hexagonal La6InSn2 (P-62m), (10-10) face, 15.0 Å film | HSE06 | calculated band gap: 0.00 eV
Ta5Fe (P4/mmm) | EAM (force field) | volume: 16.6 Å³ per atom
orthorhombic YCuO3 (Pbcm), (010) face, 12.1 Å film | r2SCAN+rVV10 | electron affinity: 4.85 eV
monoclinic MgHfTi2O7 (C2), fluorine incorporated on the oxygen sublattice (site 1 of 4), 1 in 21 | r²SCAN | net spin moment of the cell: 1 μB | largest spin moment on one atom: 0.477 μB
MnGaGe (I4/mmm), (001) surface, 11.5 Å film | HSE12s | density of states within about 0.2 eV of the Fermi level: 0.403 states/eV per atom | largest spin moment on one atom: 4.236 μB
cubic Ni7Al (Fm-3m), cadmium incorporated on the aluminum sublattice, 1 in 4 | LDA | density of states within about 0.4 eV of the Fermi level: 1.394 states/eV per atom | spin polarisation near the Fermi level: -32.98 % | net spin moment of the cell: 10.38 μB | largest spin moment on one atom: 0.413 μB
orthorhombic Ti3Fe4P4 (Immm), molybdenum incorporated on the titanium sublattice (6-fold site), 1 in 9 | SevenNet-0 (machine-learned potential) | substitution energy: 1.55 eV
Tl2SnF2BrCl3 (C2) | r2SCAN+rVV10 | density: 5.553 g/cm³ | mean distance to the nearest neighbour: 2.414 Å | lattice constant a: 9.022 Å | lattice constant b: 9.830 Å | lattice constant c: 6.744 Å | β of the conventional cell: 131.3 °